With derived from a search for surface states (r²SCAN), we obtain for trigonal CdMgCa3O5 in P3m1 (remark: a learned potential puts a cut that couldn't be used 0.39 J/m² lower) a fraction of the bulk semilocal band gap retained at the surface of 92 %.
With derived from a search for surface states (r²SCAN), we obtain for orthorhombic Ge4Se3S in Pmn21 (remark: may differ on a face or cut of like energy; the crystal distorts in a learned potential) a fraction of the bulk semilocal band gap retained at the surface of 100 %.
Calculations on In2AlP3 in Cmc21 with derived from a search for surface states (r²SCAN) (remark: may differ on a face or cut of like energy) yield a fraction of the bulk semilocal band gap retained at the surface of 100 %.
With derived from a search for surface states (r²SCAN), we obtain for cubic RaH2 in Fm-3m a fraction of the bulk semilocal band gap retained at the surface of 97 %.